* Mo (Im-3m), free-standing 1.12 nm thick (110) film, 5 atomic layers, 300 K, current along [1-1-1]: r²SCAN (remark: not checked against measurements) ballistic conductance per width 19.1 G₀/nm, ballistic conductance per cross-sectional area 1.33 ×10¹⁵ S/m², ratio to the bulk's ballistic conductance per area 1.10, ratio to the bulk's conductivity (at the same constant relaxation time) 0.941
* Cl atom elimination from NbOCl3 upon gas-phase electron capture to leave the NbOCl2⁻ anion: ωB97M-V//ωB97X-D3(BJ) (remark: not checked against measurements; a ground state's spin is unsure) thermochemical threshold energy at 0 K 2.23 eV
* cluster of 5 Mo atoms on the bare TiC(100) surface, lowest form found, unreacted with the surface: r²SCAN+rVV10 (remark: this method missed its lab check) binding energy per atom against isolated adatoms (positive if bound) 1.06 eV, energy to detach one atom as an isolated adatom 0.61 eV, energy per atom relative to the bulk metal 1.63 eV, binding energy per atom against free atoms (positive if bound) 4.36 eV
* H-terminated Si0.5Ge0.5(100)-(2×1) (one H per dimer atom) after adsorption of 1.6 O atoms/nm², reaction O(g) → O(surface), 1.23 nm² cell: RPBE//r²SCAN+rVV10 (remark: r2SCAN+rVV10 missed its lab check on metals; a rebuilt layer, which a real surface needn't reach; one random arrangement of the alloy) mean reaction energy (from zero up to this coverage) -5.92 eV
* individual Ru adatom on Cu(111) in the presence of 0.25 ML of coadsorbed I: r²SCAN+rVV10 (remark: this method missed its lab check on metal adatoms; the adatom is metastable, as it's lower once it enters or rearranges the surface; functionals disagree on its spin; the added element's arrangement is assumed) adsorption energy from the free atom (negative if bound) -4.211 eV
* hexagonal vanadium disilicide (P6222), 0.2 at.% excess Si: r²SCAN + transition-state theory with r²SCAN vibrations (remark: this method missed its lab check on diffusion in compounds; leaves out a mechanism that could be faster; a lower path may exist; uses lower magnetic states in which it wasn't relaxed) Arrhenius activation energy at 300 °C of the net-transport (not tracer) diffusivity of whole formula units (in the basal plane) 4.74 eV, log10 of the net-transport (not tracer) diffusivity of whole formula units in cm²/s at 100 °C (in the basal plane) -66.0, log10 of the net-transport (not tracer) diffusivity of whole formula units in cm²/s at 300 °C (in the basal plane) -43.7, log10 of the net-transport (not tracer) diffusivity of whole formula units in cm²/s at 400 °C (in the basal plane) -37.5, prefactor of the net-transport (not tracer) diffusivity of whole formula units (in the basal plane) 0.01 cm²/s, activation volume of the net-transport (not tracer) diffusivity of whole formula units (in the basal plane) 0.64 atomic volumes
* a-SiO2 surface with OH coverage of 4.1 nm⁻², etch step (*O)3SiF + HCl(g) + NH3(g) → (*O)2SiClF + *OH + NH3(g) (HCl breaking the Si-O back bond, with NH3 as the proton's relay), at the Si that starts bonded to F at 1.58, O at 1.60, O at 1.61 and O at 1.63 Å, whose 1.63 Å bond breaks, 1.45 nm² cell: r²SCAN+rVV10 (remark: one patch of a glass that a learned potential made; one site of one small amorphous model; the reference surface relaxed to a lower form; the saddle covers only a later part of the step; the surface is metastable, as it has a lower form) lower bound on the transition state's imaginary frequency 355 cm-1
* slab model of the orthorhombic Pca21 Hf0.5Zr0.5O2 (111) surface (free-standing, 8 cation layers), polar axis c, Hf and Zr in alternate planes, with 1 × (OH⁻ added on the positive face and H⁺ added on the negative face) per 45 Å² cell: r²SCAN+rVV10 (remark: not checked against measurements) spacing between cation layers 7 and 8 (counted from the polarization's positive face) 2.937 Å
* reaction [CrF2(H2O)4]⁺(aq) ⇌ [CrF2(OH)(H2O)3](aq) + H⁺(aq): PBE0-D3(BJ)/SMD//B3LYP-D4 with 12 explicit outer waters (remark: the same calculation in ωB97M-V/SMD missed its lab check; the method's mean absolute error on like measurements is 2.2 log units) pKa at 25 °C 2.1
* amorphous In-Ga-Zn-O (In:Ga:Zn = 1:2:1), In atom (bonded to 5 O; to 6 O without the defect; 3.79 Å from the defect) at an O vacancy (charge 0; the missing O was bonded to 3 In and 1 Ga; nearest metals In at 1.3 Å, Ga at 2.0 Å, In at 2.4 Å, In at 2.5 Å and Zn at 3.1 Å): r²SCAN (remark: such values missed their lab check, which had only other elements; a learned potential made the glass) quadrupole coupling C_Q of ¹¹⁵In -234 MHz, field-gradient asymmetry η 0.74
* 8-formula-unit anatase TiO2 cell containing 2 Dy_Ti and 1 oxygen vacancy (V_O), lowest arrangement found, stress-free, space group P1, the ideal anatase cell's axes a ≤ b: r²SCAN+rVV10 (remark: not checked against measurements; the anatase cell is probably only metastable; the anatase cell is partly reconstructed; an anion lies between two sites, so this means little; includes local shifts around the defects) mean polar displacement of Ti along a 0.048 Å, mean polar displacement of Ti along b 0.004 Å, mean polar displacement of Ti along c 0.054 Å, ionic polarization from formal charges 12.2 μC/cm²
* clean GaN(000-1)-2×2 with Ga adatoms, reaction SiH4(g) → SiH3* + H* (dissociative adsorption; SiH3 goes to the Ga adatom and H to the N rest atom) at an adatom and the nearest rest atom (bare Ga and bare N), 1.05 nm² cell: HSE06-D3(BJ)//r²SCAN+rVV10 (remark: not checked against measurements) adsorption energy before reaction (negative if bound) -0.57 eV, reaction energy (from the separated reactants to the product) -3.31 eV
* hexagonal intermetallic Lu5Sn3 (P63/mcm), r2SCAN structure: PBEsol product ρλ of resistivity and mean free path (constant mean free path, along a) 41.9 ×10⁻¹⁶ Ω m², product ρλ of resistivity and mean free path (constant mean free path, along c) 31.3 ×10⁻¹⁶ Ω m², product ρλ of resistivity and mean free path (constant mean free path, from the conductivity's mean over directions) 37.7 ×10⁻¹⁶ Ω m²
* gaseous WCl5, 10 Pa in 100 Pa of N2: unimolecular rate theory on PBE0-D3(BJ) (remark: the same calculation in ωB97M-V missed its lab check on main-group rates; spin-orbit coupling is treated only roughly) log10 of an upper bound on the total one-step unimolecular decomposition rate in s⁻¹ (100 °C) -20.5, log10 of an upper bound on the total one-step unimolecular decomposition rate in s⁻¹ (200 °C) -12.7, log10 of an upper bound on the total one-step unimolecular decomposition rate in s⁻¹ (300 °C) -7.7, log10 of an upper bound on the total one-step unimolecular decomposition rate in s⁻¹ (400 °C) -4.2, temperature at which an upper bound on the total one-step unimolecular decomposition rate reaches 0.01 s⁻¹ 495 °C
* shorted parallel-plate capacitor made of (0001)-oriented WZ Al0.67Sc0.33N and (111)-oriented, titanium-terminated TiN electrodes, 8 cation planes thick, ordered alloy with zigzag chains of the rarer cation, rock-salt TiN strained to fit the film, abrupt single-domain model, with 1/3 N removed for each outermost cation at its top interface: LDA on r²SCAN+rVV10 geometries (remark: not checked against measurements; the electrode is strained by up to 5.6%; a band edge may be pinned at the Fermi level) difference between the polarities in the two interfaces' mean electron barrier (polarized up minus down) -0.46 eV
* isolated neutral B–Cd atom pair, lowest electronic state found, relative to the separate atoms: scalar-relativistic CCSD(T) (remark: not checked against measurements) interaction energy (0.125 Å apart) 10927.3 eV, interaction energy (0.15 Å apart) 7947.8 eV, interaction energy (0.2 Å apart) 4707.0 eV, interaction energy (0.25 Å apart) 2978.1 eV, interaction energy (0.3 Å apart) 1956.6 eV, interaction energy (0.35 Å apart) 1335.9 eV